HSE06 ΔSCF on r²SCAN geometries run on hexagonal BN, B antisite on the N site complexed with O replacing N (B_{N}–O_{N}), at the measured lattice, charge +1, atom: O with 3 B at 1.46 to 1.52 Å, part of the defect (remark: such values missed their lab check) finished: O 1s core-level binding energy shift relative to substitutional O on the N site in charge state +1 = -0.34 eV
HSE06 ΔSCF run on SiO2 on 4H-SiC(1-100), O atom (bonded to 2 Si at 1.63 to 1.65 Å with an angle of 124°; 3.1 Å from the defect's centre; 0.3 Å into the amorphous SiO2 from the interface) at interstitial H (charge -1; 1.2 Å into the amorphous SiO2 from the interface) in a stack (remark: atoms' shifts narrowly missed their lab check; one small model of the interface; its carriers may lie in a trap of the stack's own; atoms move off their sites; the H stays a proton, with its electrons on the stack's own atoms) finished: O 1s binding energy shift relative to the average inside the defect-free amorphous SiO2 = -0.99 eV
LAK ΔSCF on r²SCAN geometries run on amorphous Ga-Zn oxide (Ga:Zn = 2:1), O atom (neighbours Ga at 1.84 Å (which has 3 O), Zn at 1.86 Å (3 O), Zn at 1.93 Å (4 O); 2.34 Å from the defect) at an O vacancy (charge 0; the missing O was bonded to 2 Ga and 1 Zn; nearest metals Ga at 1.5 Å, Ga at 1.6 Å, Zn at 2.4 Å, Zn at 3.1 Å and Ga at 3.2 Å) (remark: not checked against measurements; a learned potential made the glass) finished: O 1s core-level binding energy shift relative to the O average in the defect-free film = -0.55 eV
HSE06 ΔSCF on r²SCAN+rVV10 geometries run on hydroxylated h-La2O3(0001) with 10.0 OH nm⁻², O atom (in C5H7O2; bonded to C, and to La of the surface) of reacted acetylacetone (enol) (split into C5H7O2 (on La) and H (on O)), surface coverage 0.83 nm⁻² (remark: its lab check passed, but had no case like this; one of several forms of this termination; the surface is metastable, as it has a lower form; the substrate's O line converged slowly; other products may be lower; a little less sure, as it converged slowly) finished: binding energy offset of the oxygen 1s photoemission peak from the substrate's own peak = 3.04 eV
HSE06 ΔSCF on r²SCAN+rVV10 geometries run on α-cristobalite SiO2(101) slab with single (Q3) silanols at a coverage of 4.9 nm⁻², O atom (in C3H9O5Si; bonded to O and C) of the adsorbed product of the step O-SiMe(OMe)2* + O3 → O-Si(OMe)2(OOOMe)* (earlier: SiMe(OMe)3 binds at O-H and loses OMe as MeOH), surface coverage 0.61 nm⁻² (remark: not checked against measurements; the product may have lower forms; less sure, as electrons probably drifted into a level that the hole pulls down) finished: BE(O 1s) − BE(O 1s, O bonded to O in O3 gas) = -1.67 eV
RPBE ΔSCF on r²SCAN+rVV10 geometries run on O-covered Mo(110) (0.50 ML, threefold sites, 2×1), O atom (in C4H10O3P; bonded to P, and to Mo of the surface; accepting an H bond from O) of reacted BuPO3H2 (split into C4H10O3P (on Mo) and H (on O)), surface coverage 0.55 nm⁻² (remark: not checked against measurements; other products may be lower) finished: core-level O 1s binding-energy shift (relative to O bonded to P in gaseous BuPO3H2, after adding the adsorbate-free surface's work function) = -0.23 eV
PBEsol ΔSCF on HSE06 geometries run on monoclinic HfO2(001) on amorphous SiO2, O atom (bonded to 4 Hf at 2.08 to 2.27 Å; 2.6 Å from the defect's centre; 2.5 Å into the monoclinic HfO2 from the interface) at an O vacancy (charge +2; 3.4 Å into the monoclinic HfO2 from the interface) in a stack (remark: atoms' shifts narrowly missed their lab check; one small model of the interface; atoms move off their sites; the defect has rebonded away from its first site) finished: O 1s core-level shift relative to the mean binding energy inside the defect-free monoclinic HfO2 = 0.96 eV, O 1s core-level shift in the initial-state approximation, referenced to the average over interior sites of defect-free m-HfO2 = 0.85 eV, O 1s ΔBE, final-state part (ref. mean line inside defect-free m-HfO2) = 0.11 eV
r²SCAN ΔSCF run on amorphous In-Ga-Zn-O (In:Ga:Zn = 3:1:1), O atom (neighbours Ga at 1.80 Å (which has 4 O), In at 2.04 Å (5 O), In at 2.32 Å (6 O); 3.34 Å from the defect) at an O vacancy holding one H (charge -1; as H on metal; the missing O was bonded to 2 In and 2 Zn; nearest metals Zn at 1.7 Å, In at 2.2 Å, Zn at 2.3 Å, In at 2.6 Å and Zn at 3.7 Å) (remark: not checked against measurements; a learned potential made the glass; it may ionize in a larger cell; metals trap two of the electrons, and in HSE06 such forms are almost never as stable as charge +1; without the cell's charged background, about 0.2 eV higher per unit of positive charge) finished: O 1s core-level binding energy shift relative to the O average in the defect-free film = -0.15 eV
PBEsol ΔSCF on HSE06 geometries run on Si4O5N2 on (001) silicon, added O atom (bonded to 2 Si at 1.59 to 1.65 Å with an angle of 120°; 0.5 Å into the Si from the interface) at interstitial O (charge 0; 0.5 Å into the Si from the interface) in a stack (remark: atoms' shifts narrowly missed their lab check; one small model of the interface; includes this model's interface dipole) finished: O 1s binding energy shift relative to the average inside the defect-free amorphous Si4O5N2 = -0.82 eV, initial-state O 1s CLS vs. the mean line of the defect-free a-Si4O5N2 interior = -0.16 eV, core-hole relaxation contribution to the O 1s chemical shift vs. the defect-free a-Si4O5N2 interior average = -0.66 eV
r²SCAN ΔSCF on r²SCAN+rVV10 geometries run on bare GaN(10-10), O atom (in C4H10AlO; bonded to C and Al, and to Ga of the surface) of reacted AlMe2(OiPr) (split into C4H10AlO (on Ga and N) and CH3 (on Ga)), coverage 1.01 per nm² (remark: not checked against measurements; other products may be lower) finished: O 1s core-electron binding energy shift (ΔCEBE) from O bonded to both C and Al in an isolated (CH3)2AlOCH(CH3)2 molecule = 0.19 eV, initial-state part of the O 1s shift (relative to O bonded to C and Al in gaseous AlMe2(OiPr)) = 1.95 eV, final-state (screening) part of the O 1s shift (relative to O bonded to C and Al in gaseous AlMe2(OiPr)) = -1.76 eV
HSE06 ΔSCF on r²SCAN+rVV10 geometries run on bare, unpassivated (-111) surface of the monoclinic polymorph of ZrO2, O atom (bonded to C, and to Zr of the surface; O-C 1.19 Å, O-surface Zr 2.37 Å) of intact adsorbed CoCp(CO)2, surface coverage 0.75 nm⁻² (remark: not checked against measurements; less sure, as electrons probably drifted into a level that the hole pulls down) finished: core-level O 1s binding-energy shift (relative to O bonded to C in gaseous CoCp(CO)2) = -1.09 eV
PBEsol ΔSCF on HSE06 geometries run on SiO2/Si0.75Ge0.25(001) strained to Si, O atom (bonded to 2 Si at 1.65 Å with an angle of 125°; 2.5 Å from the defect's centre; 1.4 Å into the Si0.75Ge0.25 from the interface) at interstitial H (charge 0; spin moment 1 μB; 0.6 Å into the amorphous SiO2 from the interface) in a stack (remark: atoms' shifts narrowly missed their lab check; one small model of the interface; the alloy is an ordered stand-in; the mean of any spin-split line; includes a wider rearrangement of the stack; includes this model's interface dipole) finished: O 1s binding energy shift relative to the average inside the defect-free amorphous SiO2 = -1.29 eV
LAK ΔSCF on r²SCAN geometries run on amorphous In-Ga-Zn-O (In:Ga:Zn = 1:2:1), O atom (neighbours Ga at 1.85 Å (which has 5 O), Ga at 1.87 Å (5 O), In at 2.11 Å (6 O)), pristine, quenched model 7 (remark: not checked against measurements; a learned potential made the glass) finished: O 1s core-level binding energy shift relative to the O average in the defect-free film = -0.58 eV
r²SCAN ΔSCF run on Pt(111)/monoclinic HfO2(010)/Pt(111) stack, O atom (bonded to 1 Si at 1.75 Å and 3 Hf at 2.17 to 2.35 Å; bonded to the added Si; 4.1 Å into the monoclinic HfO2(010) from the electrode's outer plane) at Si on Hf's site (3.2 Å into the monoclinic HfO2(010) from the electrode's outer plane) in a stack (remark: atoms' shifts narrowly missed their lab check; one small model of the interface; atoms move off their sites) finished: change in the same atom's O 1s binding energy on introducing the defect = 1.37 eV
HSE06 ΔSCF run on HfO2/SiO2/Si0.75Ge0.25(001) (channel strained to Si), O atom (bonded to 2 Si at 1.61 to 1.64 Å with an angle of 128°; 3.8 Å from the defect's centre; 0.9 Å into the amorphous SiO2 from the Si0.75Ge0.25/SiO2 interface at the channel's upper face) at P on Si's site with added H (charge 0; 1.9 Å into the Si0.75Ge0.25 from the Si0.75Ge0.25/SiO2 interface at the channel's upper face) in a stack (remark: atoms' shifts narrowly missed their lab check; one small model of the interface; the alloy is an ordered stand-in) finished: O 1s binding energy shift with respect to the average peak position within the amorphous SiO2 on top of the channel without the defect = -0.79 eV
r²SCAN ΔSCF run on In-Ga-O in the amorphous phase (In:Ga at. ratio 1:5), O atom (neighbours Ga at 1.82 Å (which has 4 O), Ga at 1.83 Å (4 O), Ga at 2.08 Å (3 O); 3.13 Å from the defect) at an O vacancy holding one H (charge -1; as H on metal; the missing O was bonded to 4 Ga; nearest metals Ga at 1.4 Å, Ga at 1.8 Å, Ga at 2.3 Å, Ga at 2.5 Å and Ga at 3.3 Å) (remark: not checked against measurements; a learned potential made the glass; it may ionize in a larger cell; metals trap two of the electrons, and in HSE06 such forms are almost never as stable as charge +1; without the cell's charged background, about 0.2 eV higher per unit of positive charge) finished: O 1s core-level binding energy shift relative to the O average in the defect-free film = -0.16 eV
HSE06 ΔSCF on r²SCAN geometries run on cubic MgO (magnesium oxide) in Fm-3m, Ga replacing Mg complexed with Ga replacing Mg (Ga_{Mg}–Ga_{Mg}), charge 0, atom: O with 4 Mg at 1.96 to 2.23 Å and 2 Ga at 2.00 to 2.39 Å, 2.0 Å from the defect (remark: such values missed their lab check) finished: change in oxygen 1s binding energy from its perfect-crystal value = -0.47 eV
LAK ΔSCF on r²SCAN geometries run on In-Ga-O in the amorphous phase (In:Ga at. ratio 3:1), O atom (of a hydroxyl; neighbours In at 2.08 Å (which has 5 O), In at 2.24 Å (6 O); H at 0.990 Å; 0.99 Å from the defect) at interstitial H (charge -1; as a hydroxyl; nearest metals In at 2.6 Å, In at 2.6 Å, In at 3.0 Å, In at 3.0 Å and Ga at 3.2 Å) (remark: a learned potential made the glass; it may ionize in a larger cell; metals trap two of the electrons, and in HSE06 such forms are almost never as stable as charge +1; includes a lasting rearrangement of the glass; without the cell's charged background, about 0.2 eV higher per unit of positive charge) finished: O 1s core-level binding energy shift relative to the O average in the defect-free film = 1.04 eV
HSE06 ΔSCF run on amorphous Al2O3 on amorphous In3GaZn2O8, O atom (bonded to 2 Al at 1.72 to 1.93 Å and 1 In at 2.11 Å; 2.4 Å from the defect's centre; 0.9 Å into the amorphous Al2O3 from the interface) at an O vacancy (charge +2; 0.1 Å into the amorphous In3GaZn2O8 from the interface) in a stack (remark: atoms' shifts narrowly missed their lab check; one small model of the interface; includes a wider rearrangement of the stack; atoms move off their sites) finished: O 1s binding energy shift relative to the average inside the defect-free amorphous Al2O3 = -0.08 eV
HSE06 ΔSCF on r²SCAN geometries run on In-Zn-O in the amorphous phase (In:Zn at. ratio 1:2), O atom (of those within 4 Å) whose 1s level changes most at an O vacancy (charge 0) (remark: not checked against measurements; a learned potential made the glass; some sites may ionize in a larger cell; some sites aren't minima in HSE06; some sites include a lasting rearrangement of the glass) finished: O 1s ⟨ΔEb⟩ over 26 sites (zero at the mean O binding energy of the film without defects) = -0.08 eV, minimum ΔEB(O 1s) over 26 sites, referenced to the mean for O in the defect-free film = -0.74 eV, maximum ΔEB(O 1s) over 26 sites, referenced to the mean for O in the defect-free film = 0.59 eV, 1-standard-deviation spread of the O 1s XPS chemical shift over 26 sites = 0.30 eV, O 1s XPS binding energy shift from the oxygen average of the defect-free film, mean of the 8 sites coordinated to 2 In and 2 Zn = 0.01 eV, O 1s XPS binding energy shift from the oxygen average of the defect-free film, mean of the 3 sites coordinated to 1 In and 2 Zn = -0.25 eV
r²SCAN ΔSCF on r²SCAN+rVV10 geometries run on aminated monoclinic HfO2(001) (bridging NH2: 3.8 nm⁻², bridging OH: 3.8 nm⁻²), O atom (in C5HF6O2; bonded to C; accepting an H bond from O) of reacted hexafluoroacetylacetone (enol) (split into C5HF6O2 (on Hf) and H (on O)), surface coverage 0.95 nm⁻² (remark: not checked against measurements; the surface is metastable, as it has a lower form; other products may be lower) finished: O 1s binding energy shift with respect to O bonded to C in Hhfac vapor = -2.59 eV, initial-state part of the O 1s shift (relative to O bonded to C in gaseous Hhfac) = -1.27 eV, screening contribution to the O 1s CLS vs. O bonded to C in gas-phase hfacH = -1.32 eV
HSE06 ΔSCF on r²SCAN geometries run on α-SnO in P4/nmm, F on O's site next to a vacancy of Sn, charge -1, atom: O with 3 Sn at 2.10 to 2.12 Å, 2.4 Å from the defect (remark: such values missed their lab check) finished: change in oxygen 1s binding energy from its perfect-crystal value = -0.64 eV
PBEsol ΔSCF on r²SCAN geometries run on monoclinic Ga2O3, Ti replacing Ga complexed with the Ga vacancy (Ti_{Ga}–V_{Ga}), charge -2, on the Ga site with 4 O at 1.84 to 1.87 Å, atom: O with 3 Ga at 1.89 to 1.94 Å, 2.0 Å from the defect (remark: such values missed their lab check) finished: O 1s binding energy shift with respect to the corresponding site in the pristine bulk = -1.84 eV, O 1s core-level binding energy shift relative to the average over O sites in the perfect crystal = -1.73 eV
PBEsol ΔSCF on HSE06 geometries run on a-HfO2/a-InGa3Zn2O8 stack, O atom (bonded to 2 Ga at 1.81 to 1.89 Å and 1 Zn at 1.92 Å; 3.8 Å from the defect's centre; 5.7 Å into the amorphous InGa3Zn2O8 from the other interface) at an O vacancy with added 2 H (charge +2; 5.9 Å into the amorphous InGa3Zn2O8 from the interface) in a stack (remark: atoms' shifts narrowly missed their lab check; one small model of the interface; includes a wider rearrangement of the stack; atoms move off their sites; the passivant doesn't stay bonded at the defect) finished: change in the same atom's O 1s binding energy on introducing the defect = -0.19 eV, initial-state part of the defect-induced O 1s BE shift (same atom, with vs. without the defect) = -0.33 eV, contribution of final-state screening to the oxygen 1s XPS shift compared with the same atom without the defect = 0.14 eV